Computed values

Calculations on Cd(Zn) in SrIrZnO₅ (C2/c) (sublattice concentration 1/4) with HSEsol yield a density of states within about 0.4 eV of the Fermi level of 0.009 states/eV per atom, a net spin moment of the cell of 12 μB and a largest spin moment on one atom of 1.349 μB.
With HSE, we obtain for In2PAs (P3m1) a density of states within about 0.4 eV of the Fermi level of 0.274 states/eV per atom.
Calculations on Sb(Te) (site 6 of 7) in Nb₂W₂SeTe₇ (P3m1) (sublattice concentration 1/21) with rSCAN yield a density of states within about 0.4 eV of the Fermi level of 0.514 states/eV per atom.
With v2-sregTM, we obtain for Hf₂TaS₃Se₃ (P3m1) a density of states within about 0.4 eV of the Fermi level of 0.273 states/eV per atom.
Calculations on BaMo₃Te₃ (P6₃/m) with GGA-PBEsol yield a density of states within about 0.4 eV of the Fermi level of 0.553 states/eV per atom, a shear modulus (Hill average) of 32.37 GPa, a Young's modulus (Hill average) of 81.55 GPa, an elastic constant C11 of 72.49 GPa, an elastic constant C12 of 35.11 GPa and an elastic constant C13 of 35.26 GPa.
With GAM, we obtain for Cs₂MoBr₆ (Fm3̄m) a density of states within about 0.4 eV of the Fermi level of 0.433 states/eV per atom, a spin polarisation near the Fermi level of 99.04 % and a largest spin moment on one atom of 1.876 μB.
With LDA (VWN), we obtain for tetragonal VIr a density of states within about 0.4 eV of the Fermi level of 1.090 states/eV per atom.
Calculations on La₆Rh₁₀Pt₂Ga₃As₉ (C2) (intermediate pair) with HSE yield a density of states within about 0.4 eV of the Fermi level of 0.417 states/eV per atom.
With r²SCAN, we obtain for W₂TiVO₈ (Pmm2) (remark: doubtful) a density of states within about 0.4 eV of the Fermi level of 0.280 states/eV per atom and a spin polarisation near the Fermi level of 69.99 %.
Calculations on NbWCrMn (F4̄3m) with WC yield a density of states within about 0.4 eV of the Fermi level of 0.613 states/eV per atom.
With r2SCAN+D3(BJ)+SOC, we obtain for Ti substituting for Hf in HfRhCuZn (F-43m) (1 in 8) a density of states within about 0.4 eV of the Fermi level of 0.598 states/eV per atom.
Calculations on ordered BaMg₁.₅Zn₀.₅ (R3̄m) with HSE yield a density of states within about 0.4 eV of the Fermi level of 0.811 states/eV per atom.
Calculations on neutral V(Fe) (site 4 of 4) in NbFe₈Al₃ (P3m1) (simulation box of 36 atoms) with MS-B86bl yield a density of states within about 0.4 eV of the Fermi level of 0.748 states/eV per atom, a spin polarisation near the Fermi level of -9.73 %, a net spin moment of the cell of 44.5 μB and a largest spin moment on one atom of 2.489 μB.
With GGA-PBEsol, we obtain for CrFe₂Al (P4/mmm) a density of states within about 0.4 eV of the Fermi level of 1.180 states/eV per atom and a largest spin moment on one atom of 0.000 μB.
Calculations on neutral Oᵢ in Ca₅Sn₂Sb (I4/mcm) (simulation box of 32 atoms) with HISS yield a density of states within about 0.4 eV of the Fermi level of 0.185 states/eV per atom.
With r²SCAN, we obtain for neutral V(Al) (next to 5 Al, 1 Nb, 4 Ni and 4 Ru) in Nb₂Ru₃Ni₃Al₄ (P1) (simulation box of 36 atoms) a density of states within about 0.4 eV of the Fermi level of 0.487 states/eV per atom.
With DFT-LDA, we obtain for Sr₂Ir₄InGe₃ (C222) a density of states within about 0.4 eV of the Fermi level of 0.450 states/eV per atom.
With GGA-PBEsol, we obtain for ordered Hf₀.₅Ti₀.₅Al₂ (F4̄3m) a density of states within about 0.4 eV of the Fermi level of 0.436 states/eV per atom.
Calculations on W(Ti) (next to 8 Ti and 4 Zn) in Ti₄AuZn (P4/mmm) (sublattice concentration 1/16) with r2SCAN+SOC yield a density of states within about 0.4 eV of the Fermi level of 0.742 states/eV per atom.
Calculations on Zn substituting for Co (site 1 of 4) in Sc3Co8Sn (P3m1) (1 in 24) with r2SCAN+rVV10 yield a density of states within about 0.4 eV of the Fermi level of 0.818 states/eV per atom, a spin polarisation near the Fermi level of -53.23 %, a net spin moment of the cell of 32.06 μB and a largest spin moment on one atom of 1.823 μB.
Calculations on Cl(C) in Cr₂₃C₆ (Fm3̄m) (sublattice concentration 1/6) with HISS yield a density of states within about 0.4 eV of the Fermi level of 0.454 states/eV per atom.
With HSE03, we obtain for neutral Ybᵢ in half-Heusler YbPdBi (simulation box of 24 atoms) (remark: doubtful) a density of states within about 0.4 eV of the Fermi level of 1.016 states/eV per atom.
Calculations on Cd substituting for In in In4Ga3AlSe8 (P-42m) (1 in 8) with r²SCAN yield a density of states within about 0.4 eV of the Fermi level of 0.099 states/eV per atom.
Calculations on WPt₆Cu (P4/mmm) with HSE yield a density of states within about 0.4 eV of the Fermi level of 0.449 states/eV per atom.